First-principles data

## slab model of the monoclinic Hf0.5Zr0.5O2 (-111) surface (P21/c, free-standing, 6 cation layers), Hf and Zr in alternate planes, bare, doped with 1 Ge for Hf per 44 Å² cell, dopants in the second cation layer
one-shot HSE06 on r2SCAN+rVV10 orbitals and geometries results
remark: not checked against measurements
dopant solution energy (source: rutile GeO2, sink: monoclinic HfO2): 1.101 eV per Ge

## slab model of the monoclinic ZrO2 (-111) surface (P21/c, free-standing, 6 cation layers), bare, doped with 1 Ge for Zr per 44 Å² cell, dopants in the second cation layer
r2SCAN+rVV10 results
remark: not checked against measurements
dopant solution energy (source: rutile GeO2, sink: monoclinic ZrO2): 1.111 eV per Ge
doping-induced change in the vacuum level difference (dopant-side surface minus opposite surface): -0.08 eV